r2SCAN gives CsGaHP3O10 (P2/c) an elastic constant (C44) of 34.4 GPa, an elastic constant (C55) of 26.1 GPa, an elastic constant (C66) of 8.5 GPa, an elastic constant (C15) of -6.0 GPa, an elastic constant (C25) of 1.0 GPa and an elastic constant (C35) of -13.0 GPa.
r2SCAN+rVV10 gives As3CTe4Y8 (No. 166) an elastic constant (C11) of 146 GPa, an elastic constant (C12) of 38.2 GPa, an elastic constant (C13) of 51.6 GPa, an elastic constant (C33) of 131 GPa, an elastic constant (C44) of 61.3 GPa and an elastic constant (C14) of -18.2 GPa.
r2SCAN+U predicts that the iron platinum tin oxide FePtSnO6 (No. 102) has an elastic constant (C11) of 257 GPa, an elastic constant (C12) of 198 GPa, an elastic constant (C13) of 159 GPa, an elastic constant (C33) of 422 GPa, an elastic constant (C44) of 90.1 GPa and an elastic constant (C66) of 178 GPa.
r2SCAN+rVV10 gives the mercury beryllium selenide Hg4BeSe5 (No. 82) an elastic constant (C16) of 6.9 GPa.
r2SCAN predicts that Sr3Ir2Zn4 intermetallic (No. 12) has an elastic constant (C11) of 74.1 GPa, an elastic constant (C12) of 36.7 GPa, an elastic constant (C13) of 29.8 GPa, an elastic constant (C22) of 81.8 GPa, an elastic constant (C23) of 51.3 GPa and an elastic constant (C33) of 73.7 GPa.
r2SCAN+U gives MgMnO5P (No. 9) an elastic constant (C46) of -6.5 GPa.
r2SCAN predicts that the calcium zinc ruthenium oxide Ca2ZnRuO6 (No. 12) has an elastic constant (C11) of 238 GPa, an elastic constant (C12) of 98.8 GPa, an elastic constant (C13) of 125 GPa, an elastic constant (C22) of 227 GPa, an elastic constant (C23) of 112 GPa and an elastic constant (C33) of 254 GPa.
r2SCAN+rVV10 gives the lanthanum zirconium arsenide LaZrAs (No. 129) an elastic constant (C11) of 133 GPa, an elastic constant (C12) of 81.3 GPa, an elastic constant (C13) of 45.0 GPa, an elastic constant (C33) of 118 GPa, an elastic constant (C44) of 47.9 GPa and an elastic constant (C66) of 68.6 GPa.